compound & system & theory & remark & mean defect scattering rate of 2 THz phonons [ns⁻¹] & mean defect scattering rate of 3 THz phonons [ns⁻¹] & mean defect scattering rate of 4 THz phonons [ns⁻¹] & mean defect scattering rate of 6 THz phonons [ns⁻¹] & mean defect scattering rate of 8 THz phonons [ns⁻¹] & mean defect scattering rate of 12 THz phonons [ns⁻¹] \\
\hline
α-Al2O3 & platinum-for-aluminum substitution (Pt(Al)), off-centre Pt configuration, q = -3, n_def = 1 × 10^20 cm^-3, phonon–electron scattering omitted & r2SCAN + T-matrix and Boltzmann transport & this method missed its lab check on dopants that give free carriers; the defect's scattering is probably a little low & 28 & 530 & 180 & 370 & 280 & 300 \\